Computed values

Y2In3Sn3 in Pmmm
functional: DFT-r2SCAN
mean imaginary dielectric constant ε₂ due to interband transitions at wavelengths of 800 to 2500 nm: 47